crystal  case  theory  remark  upper limit of log10 k∞ (k∞ in s⁻¹) at 200 °C  upper limit of log10 k∞ (k∞ in s⁻¹) at 300 °C  upper limit of log10 k∞ (k∞ in s⁻¹) at 400 °C
the gas-phase reaction GeMe3I → GeMe2I + Me  -  a collision-limit estimate on ωB97M(2)//PBE0-D3(BJ)  not checked against measurements  -18.1  -11.6  -7.1
gas-phase reaction RhCp(CO)2 → RhCp(CO) + CO  -  a collision-limit estimate on r2SCAN-D4//PBE0-D3(BJ)  not checked against measurements; the program warned about an electronic state; a ground state's spin is unsure  -9.8  -5.0  -1.6
gas-phase reaction ZnMe(CH2Ph) → ZnMe + CH2Ph  -  a collision-limit estimate on ωB97M(2)//PBE0-D3(BJ)  not checked against measurements  -11.2  -6.0  -2.4
the gas-phase reaction AlH2(CF3) → AlH(CF3) + H  -  a collision-limit estimate on ωB97M(2)//PBE0-D3(BJ)  not checked against measurements  -22.8  -15.9  -11.1
gas-phase reaction Mn(CF3)(CO)5 → Mn(CF3)(CO)4 + CO  -  a collision-limit estimate on ωB97M(2)//PBE0-D3(BJ)  not checked against measurements  -1.5  1.8  4.1
gas-phase reaction Li(dmamp) → Li + dmamp  dmamp: 1-dimethylamino-2-methyl-2-propoxo  a collision-limit estimate on PBE0-D3(BJ)  not checked against measurements  -24.6  -17.3  -12.2
gas-phase reaction ZrI(OMe)3 → Zr(OMe)3 + I  -  a collision-limit estimate on r2SCAN-D4//PBE0-D3(BJ)  not checked against measurements  -21.6  -14.7  -9.9
gas-phase reaction Al(allyl)Cl2 → AlCl2 + allyl  -  a collision-limit estimate on r2SCAN-D4//PBE0-D3(BJ)  not checked against measurements  -9.1  -4.3  -0.9